Simulation summary

*CH₃CHCHCH₂ → *CH₂CHCHCH₂ + *H over Ir(211); r²SCAN+rVV10//rev-vdW-DF2 (remark: the same calculation in rev-vdW-DF2 missed its lab check); activation barrier from the adsorbed reactant: 0.36 eV
H-elimination step cyclo[CCCHCH(O)CHCH]* → cyclo[CCCCHCH(O)CH]* + H* on an Mo(110) slab; rev-vdW-DF2 (remark: this method missed its lab check); activation barrier from the adsorbed reactant: 1.34 eV
the reaction CH3CH(CH3)O* → CH3C(CH3)O* + H* on Ru(0001); r²SCAN+rVV10//rev-vdW-DF2 (remark: the same calculation in rev-vdW-DF2 missed its lab check); activation barrier from the adsorbed reactant: 0.79 eV
the reaction SiCl3OCH(CH3)2* → SiCl2OCH(CH3)2* + Cl* on Si/Ti-terminated C54-TiSi2(131) (axes a < b < c); optB88-vdW//rev-vdW-DF2 (remark: the same calculation in rev-vdW-DF2 missed its lab check); activation barrier from the adsorbed reactant: 0.13 eV; energy of the transition state relative to the gas-phase reactant: -1.21 eV